crystal  symmetry  system  theory  remark  result
NiSi  Pnma  dissolved Pd, rich limits set by the pure elements or spontaneous vacancies, ignoring other compounds  PBEsol on r2SCAN geometries  not checked against measurements  equilibrium activation energy of diffusion as an interstitial, from its most stable site (Ni-rich) 3.15 eV; equilibrium activation energy of diffusion as an interstitial, from its most stable site (Si-rich) 4.33 eV
monolayer of MoS2, then modified (S replaced by O: 2.9 per nm²)  -  recoil ejection of MoO from the surface, kick along the outward normal to the group MoO as a whole with ligands that it shared with its neighbours, which has 4 Mo-S, 1 Mo-O and 2 O-Mo bonds to the surface and whose Mo lies 1.66 Å below the highest atom, 1.40 nm² cell at 0 K  RPBE on r2SCAN geometries  not checked against measurements  frozen-atom removal energy (to take neutral MoO far away with every atom frozen) 13.92 eV
monoclinic hafnium(IV) oxide  P21/c, #14  C_O-N_O associate, charge +3, on the O site with 3 Hf at 2.04 to 2.14 Å, atom: C with 1 N at 1.18 Å and 2 Hf at 2.41 to 2.47 Å, part of the defect  r2SCAN  -  Bader charge of C (ground state) 0.71 e
gas-phase DEA reaction CrO2F2 + e⁻ → CrO2F⁻ + F  -  -  CCSD(T)//ωB97X-D3(BJ)  not checked against measurements; some of this molecule's thresholds have a large triples correction  thermochemical threshold energy at 0 K 1.62 eV
the gas-phase dissociation PbOF → PbO + F  -  -  PBE0-D3(BJ)//ωB97X-D3(BJ)  not checked against measurements  bond dissociation energy at 0 K 2.90 eV
interstitial Ca in amorphous Si3N4  -  lowest-energy site per supercell, averaged over supercells  r2SCAN+rVV10 on r2SCAN geometries  not checked against measurements; a learned potential made the glass; the guest binds to a flaw of the glass in some cells; a charge between them is left out, as it didn't stay on the guest  transition level above valence band (+2/0) 1.39 eV
an O vacancy with added N near the interface of amorphous Al2O3 on amorphous In3GaZn2O8  -  2.6 Å into the amorphous In3GaZn2O8 from interface 1  TASK  one site in one model; a metastable level in HSE06; the glass itself may hold the carrier; includes a wider rearrangement of the stack; the same calculation in HSE06 missed its lab check  transition level above valence band of amorphous In3GaZn2O8 (+2/+1) 1.24 eV; transition level above valence band of amorphous In3GaZn2O8 (0/-1) 0.96 eV
bare (100)-oriented germanium surface with asymmetric dimers in a primitive (2×2) pattern  -  O atom (in CO; bonded to C) of reacted Mo(CO)6 (split into C5MoO5 (on Ge) and CO (on Ge)), coverage = 0.78/nm2  PBEsol ΔSCF on r2SCAN+rVV10 geometries  its lab check passed, but had no case like this; other products may be lower; less sure, as electrons probably drifted into a level that the hole pulls down  core-level O 1s binding energy (from the vacuum level of the adsorbate-free surface, calibrated to one measured line) 538.19 eV
magnesium monoxide  -  point defect Sn_Mg, charge state 0, 1×10²⁰ defects per cm³  r2SCAN + T-matrix and Boltzmann transport  this method missed its lab check  mean phonon-defect scattering rate from the mass change alone (2 THz) 2.2 ns⁻¹; mean phonon-defect scattering rate from the mass change alone (3 THz) 28 ns⁻¹; mean phonon-defect scattering rate from the mass change alone (4 THz) 370 ns⁻¹; mean phonon-defect scattering rate from the mass change alone (6 THz) 70 ns⁻¹; mean phonon-defect scattering rate from the mass change alone (8 THz) 29 ns⁻¹; mean phonon-defect scattering rate from the mass change alone (12 THz) 21 ns⁻¹
P monomer on bare TiN(100)  -  -  transition-state theory on r2SCAN+rVV10  this method missed its lab check on barriers; the program warned about an electronic state  rate per path of hopping in the easiest direction (25 °C) 2.8e-10 s⁻¹; rate per path of hopping in the easiest direction (100 °C) 8.2e-06 s⁻¹; rate per path of hopping in the easiest direction (250 °C) 1.0 s⁻¹; rate per path of hopping in the easiest direction (400 °C) 700 s⁻¹
GaN:Sn (P63mc, [Sn] = 2.7×10²¹ cm⁻³, 6.25% of Ga sites)  -  periodic dopants in the neutral charge state, lattice vectors of the r2SCAN-relaxed undoped host, spin-orbit effects omitted  TASK on r2SCAN geometries  not checked against measurements  number of free electrons per dopant 1
gas-phase dissociation CF3C≡CF → CF3CC + F  -  parent molecule: tetrafluoropropyne  r2SCAN-D4//ωB97X-D3(BJ)  not checked against measurements  bond dissociation energy at 0 K 5.62 eV